Computed values

Calculations on MgLaY [I4mm] (sheared by +1.12% between the [110] and [001] axes) with GGA-PBEsol yield a lowest optical phonon at the zone centre (negative if imaginary) of 60.81 cm⁻¹.
Calculations on Ba₂Au [P-3m1] with HSE06 yield a lowest optical phonon at the zone centre (negative if imaginary) of 57.00 cm⁻¹.